Computed values

Calculations on the Nb_Zr–F_i complex in monoclinic zirconium dioxide (charge -1, spin 1/2, about C1 symmetry, nucleus: Zr with 7 O at 2.05 to 2.30 Å, 3.38 Å from the atom with the most spin) with DD-PBE0 on HSE06 geometries (remark: hardly checked against measurements for such a metal; the isotropic part lacks core polarization) yield a ⁹¹Zr anisotropic hyperfine coupling constant b (A∥ = a + 2b) of 0.41 MHz.